Simulation summary

compound	space group	system	measured	functional	remark	ΔE_f [eV]
WSiC2	P3m1	neutral C vacancy (next to 1 Si and 3 W), 36-atom cell, from the pure elements	-	WC	doubtful: it includes the strain energy of another functional's geometry	0.33
MnNaO2	P2/c, No. 13	neutral O_i center, 32-atom host supercell, chemical potentials taken from the elemental phases	-	vdW-DF2	doubtful: it includes the strain energy of another functional's geometry	1.79
WTaTe4	P-6m2, No. 187	neutral V_Te center (next to 3 W), 24-atom host supercell, chemical potentials taken from the elemental phases	-	rev-vdW-DF2	-	3.19
zinc-blende BeSe	-	neutral Se_i center, Be-rich limit, 32-atom supercell	-	PBEsol	doubtful	5.55
TiHf3C4	R-3m, No. 166	neutral V_Hf center (site 1 of 2), 32-atom host supercell, chemical potentials taken from the elemental phases	-	PBE	doubtful: it includes the strain energy of another functional's geometry	9.57
Bi2Se3	Pnma, No. 62	neutral V_Se center (site 2 of 3), Bi-rich limit, 40-atom supercell	-	PET-MAD-S 1.6+D3(BJ) (machine-learned potential)	-	1.02
PbSi2Ge3	P3m1	neutral Ge-on-Pb antisite, 24-atom cell, from the pure elements	-	PBEsol	doubtful: it includes the strain energy of another functional's geometry	-0.81
Au	Fm-3m	neutral C interstitial, 27-atom cell, from the pure elements	-	PBE	doubtful	4.14
Sr2NCl	R-3m, No. 166	neutral V_Sr center, +1% biaxial (0001) strain, 28-atom supercell, elemental reference states	-	r²SCAN	doubtful: it includes the strain energy of another functional's geometry	4.24
cubic perovskite RbMgF3	Pm-3m	neutral Mg vacancy, 40-atom cell, from the pure elements	-	r²SCAN+rVV10	-	13.94
In3AsSb2	Cm, No. 8	neutral V_Sb center, 30-atom host supercell, chemical potentials taken from the elemental phases	-	r²SCAN	doubtful	2.57
GaAl2PAs2	P3m1	neutral Al-on-As antisite (next to 1 Al and 3 Ga), 24-atom cell, from the pure elements	-	PBEsol	doubtful	2.50
NbTiC2	R-3m, No. 166	neutral Ti_Nb center, 28-atom host supercell, chemical potentials taken from the elemental phases	-	PBEsol	doubtful: it includes the strain energy of another functional's geometry	-0.48
Zn3MgO4	P-43m, No. 215	neutral Mg_Zn center, 32-atom host supercell, chemical potentials taken from the elemental phases	-	PET-OMat-S+D3(BJ) (machine-learned potential)	-	-2.51
Ag	-	neutral V_Ag center, 27-atom host supercell, chemical potentials taken from the elemental phases	Ag (Fm-3m): vacancy formation energy = 1.09 eV (length and x-ray expansion)	PBEsol	doubtful	1.07
CdPbSSe	R3m	neutral S-on-Pb antisite, 28-atom cell, from the pure elements	-	AM05	-	2.33
AlIn3O6	R3, No. 146	neutral Cu_i center, 40-atom host supercell, chemical potentials taken from the elemental phases	-	PET-OMat-S (machine-learned potential)	-	3.36
Al2CS	Cm	neutral Al vacancy (4-fold site), under -1.6% of biaxial strain in the (11-20) plane (on the ordered crystal's own axes), 32-atom cell, from the pure elements	-	LDA	doubtful: it includes the strain energy of another functional's geometry	4.18
GeSi2	I-4m2	neutral Si vacancy (next to 4 Ge), 30-atom cell, Si-rich	-	PBE	-	2.76
WNbTe4	P-6m2, No. 187	neutral V_Te center (next to 3 W), 24-atom host supercell, chemical potentials taken from the elemental phases	-	PBEsol	doubtful: it includes the strain energy of another functional's geometry	3.19
GaIn2As2Sb	P-3m1, No. 164	neutral V_Sb center, biaxially strained by -0.8% in the (0001) plane (ordered-cell indices), supercell of 24 atoms, chemical potentials of the pure elements	-	r²SCAN	doubtful: it includes the strain energy of another functional's geometry	0.07
Au3Ag3Sn2	Amm2	neutral Au vacancy (site 1 of 2), 32-atom cell, from the pure elements	-	PET-OMAD-S (machine-learned potential)	-	0.34
Sr5Si2Se	P4/mmm, No. 123	neutral Se_Si center, 32-atom host supercell, chemical potentials taken from the elemental phases	-	AM05	doubtful: it includes the strain energy of another functional's geometry	-3.65
ZrHf3O8	Pmm2, No. 25	neutral Zr_Hf center (site 1 of 2), 48-atom host supercell, chemical potentials taken from the elemental phases	-	PBEsol	doubtful	0.07